crystal & system & method & remark & min E$_{seg}$ vs. substitutional solute in bulk CoSi$_2$ (E$_{seg}$ < 0: segregation favored) [eV] \\
\hline
Cl substituting for Co at the Σ9 (221)[1-10] symmetric tilt grain boundary in fluorite CoSi2 & 1 solute atom per 1.27 nm² & r²SCAN & not checked against measurements & -0.13 \\